| formula | symmetry | method | V/N [Å³/atom] |
|---|---|---|---|
| N3 P1 Si2 | P2$_{1}$, #4 | MACE-MPA-0 (machine-learned potential) | 11 |